When the vacancy-H pair (V_Ga–H_i) in 3C-GaP (q = 0, C3v) is calculated with HSE06 at r2SCAN's lattice, the bond length H-P (at the defect, 64-site cell, one k-point) is 1.417 Å.